Simulation summary

[rVV10] HfZr₃F₈ (space group R3m) (remark: without LO-TO splitting): top zone-centre optical mode = 436 cm-1
[DFT-PBEsol] PbGe₃ (space group P-4m2) (remark: without LO-TO splitting): top zone-centre optical mode = 238 cm-1
[r2SCAN+rVV10] GeSn3O4 (space group Amm2): atomic volume = 16 Å³ per atom
[DFT (LDA)] RhCu₈ (space group I4/mmm) (remark: doubtful: it includes the strain energy of another functional's geometry): formation enthalpy = 0.0 eV/atom